Simulation summary

bare Cu(111) versus amorphous SiO2 with 4.1 Si-CH3 per nm², initial uptake of methoxo(methyl)bis(methylcyclopentadienyl)hafnium with no inhibitor, precursor supplied at 10 Pa / transition-state theory on optB88-vdW//r²SCAN+rVV10 (no better than guessing on published processes) (remark: r2SCAN+rVV10 missed its lab check on sticking probabilities; first steps on ideal surfaces, not a film's selectivity; one patch of a glass that a learned potential made; the limits are for a further step that takes 1 s or no time; the slab may have a lower form; this approach missed its lab check on selectivity; uptake on Cu(111) may be too high; uptake on methylated SiO2 may be too low) / lower limit of log10 of the uptake rate on Cu(111) over that on methylated SiO2 (150 °C) 12.1 / lower limit of log10 of the uptake rate on Cu(111) over that on methylated SiO2 (250 °C) 9.9 / lower limit of log10 of the uptake rate on Cu(111) over that on methylated SiO2 (350 °C) 8.4 / upper limit of log10 of the uptake rate on Cu(111) over that on methylated SiO2 (150 °C) 20.3 / upper limit of log10 of the uptake rate on Cu(111) over that on methylated SiO2 (250 °C) 16.5 / upper limit of log10 of the uptake rate on Cu(111) over that on methylated SiO2 (350 °C) 14.0